Computed values

r2SCAN run on CsBiTe2 in R3m finished: length of lattice vector a = 4.617 Å, cell parameter along the c axis = 27.01 Å, calculated density = 5.965 g/cm^3, mean NN distance = 3.342 Å
SevenNet-l3i5 (machine-learned potential) run on SrIrGa3 in I4mm finished: compression modulus = 58 GPa
r2SCAN run on NaYBi2O6 in R3 finished: average electron effective mass = 0.56 m_0
HSE06 run on Cd3Zn2Se4Te in Cm, at 4 GPa finished: calculated lowest direct bandgap = 1.712 eV
PET-OMat-S (machine-learned potential) run on Hf2Co4AgAu in I4/mmm finished: S-wave velocity of the polycrystalline material = 2.589 km s⁻¹, ΘD (elastic) = 353.1 K
HSE06 run on Ta2HfW5 in P-4m2 finished: formation energy per atom = 0.03 eV per atom
r2SCAN run on SrAlSiP3 in P2_1 finished: mean atomic volume = 23.4 Å^3/atom
rVV10 run on SnGe3SeTe3 in Pm, (001) biaxial strain, ε = -1.5% finished: mean atomic volume = 29.2 Å^3/atom